{"formula": "Hf2InGa", "sg": "P4/mmm", "xc": "HISS", "lowest q = 0 optical phonon frequency ν_opt (minus sign if imaginary) [1/cm]": 85.83}
{"formula": "tetragonal Hf2VAu", "sg": "No. 123", "xc": "HSE12s", "Debye temperature (elastic) [K]": 220.6}